Computed values

| Crystal | System | Theory | Remark | Binding energy (positive if bound) relative to interstitial H 5.2 Å into the β-Ga2O3 (Fermi level at mid-gap of β-Ga2O3) [eV] | Binding energy (positive if bound) relative to interstitial H 5.2 Å into the β-Ga2O3 (Fermi level at the CBM of β-Ga2O3) [eV] |
|---|---|---|---|---|---|
| Al on Ga's site with added H near the interface of amorphous SiO2 on β-Ga2O3(-201) | 2.5 Å into the β-Ga2O3 from interface 1 | HSE06 | one site in one model; not checked against measurements | 0.12 | -0.18 |